DFT results

Substitutional Mn on the Sc sublattice at an anti-phase boundary on (111) in Al₃Sc (Pm3̄m) (fault vector 1/2[11̄0]) was studied in PBEsol on r2SCAN geometries (remark: not checked against measurements; the reference site may not be converged), where its segregation energy (on the site nearest the fault plane, negative if bound) equals -0.534 eV.